PBEsol+DMFT run on VTe5 (Cmcm) finished: calculated bandgap = 0.00 eV
HSE06 hybrid DFT run on K8Au4P2BiSb (Imm2) finished: calculated bandgap = 1.52 eV
MS0 run on Ca2AgN (Cmcm) finished: calculated bandgap = 0.00 eV
DFT-LDA run on NbW2Mo (Immm) finished: calculated bandgap = 0.00 eV
HSE06 hybrid DFT run on Co3Si (I4/mcm), (101) surface, 6.0 Å film finished: calculated bandgap = 0.00 eV; vs measured: bulk Co3Si (phase not stated): band gap = 0 eV (metallic, no gap)
r2SCAN meta-GGA run on ordered Cd0.5Mg0.5S0.25Se0.75 (Cm) finished: calculated bandgap = 1.80 eV
HSE06 hybrid DFT run on ordered Ag2CdSi0.5Ge0.5S4 (Pm) finished: calculated bandgap = 2.04 eV
HISS+SOC run on Ba7Sb4O (C2/m), (001) slab, 9.7 Å film finished: calculated bandgap = 1.66 eV
HSE12s run on Al3As2Sb (P63mc) finished: calculated bandgap = 1.39 eV
r2SCAN meta-GGA run on Ta2W2VC5 (I4/mmm), (110) slab, 4.4 Å film finished: calculated bandgap = 0.00 eV
sX-LDA run on ordered GaAs0.8Sb0.2 (I-4), (100) slab, 13.6 Å film finished: calculated bandgap = 1.24 eV
DFT (PBEsol) run on Sr2BiF2 (I4/mmm), (101) surface, 3.9 Å film finished: calculated bandgap = 0.00 eV